First-principles data

Ba-Y-Pt compound BaYPt₂ (Amm2, #38) | r²SCAN+rVV10 (remark: doubtful: it includes the strain energy of another functional's geometry) | formation energy per atom: -0.9 eV atom⁻¹
HgZn3S2Se2 (Pm) | LDA (remark: doubtful: it includes the strain energy of another functional's geometry) | formation energy per atom: -0.6 eV atom⁻¹
Sc-Hf-Sn compound ScHfSn (P4/nmm, #129) | PBEsol | formation energy per atom: -0.6 eV atom⁻¹
rubidium potassium yttrium iodide (RbK₂YI₆) (R3̄, #148) | rMS-RPBEl | formation energy per atom: -1.5 eV atom⁻¹
barium palladium lead silicide (BaPdPbSi₂) (I4mm, #107) | PBEsol | formation energy per atom: -0.5 eV atom⁻¹
Sr-Pt-Zn-Ga compound SrPtZn₂Ga (Imm2, #44) | PET-MAD-S 1.6 (machine-learned potential) | formation energy per atom: -0.6 eV atom⁻¹
Pd-Sn compound Pd₅Sn (R32, #155) | SCAN+rVV10 | formation energy per atom: -0.3 eV atom⁻¹
Al₄Ga₂Sb₅As (R3, #146) | r2SCAN | formation energy per atom: -0.3 eV atom⁻¹
Li2HgSiSe4 (I-42m) | r²SCAN+D3(BJ)-ATM | formation energy per atom: -0.8 eV atom⁻¹
As₂Te₅ (Fdd2, #43) | PET-MAD-S 1.6 (machine-learned potential) | formation energy per atom: 0.1 eV atom⁻¹
NbSn3S2Se6 (P3m1) | HSE06+D3(BJ) | formation energy per atom: -0.4 eV atom⁻¹
Sc-Zr compound ScZr₃ (Pmm2, #25) | PBEsol | formation energy per atom: 0.0 eV atom⁻¹
Sn₃GeS₈ (P1, #1) | r2SCAN | formation energy per atom: -0.4 eV atom⁻¹
indium aluminum antimonide (In₄AlSb₅) (I4̄m2, #119) | LDA (remark: doubtful: it includes the strain energy of another functional's geometry) | formation energy per atom: -0.1 eV atom⁻¹
tantalum niobium carbide (Ta₅NbC₆) (P6̄2m, #189) | PBEsol | formation energy per atom: -0.2 eV atom⁻¹
TiMoGeSi₃ (C2, #5) | HSE06 (remark: doubtful: it includes the strain energy of another functional's geometry) | formation energy per atom: -0.4 eV atom⁻¹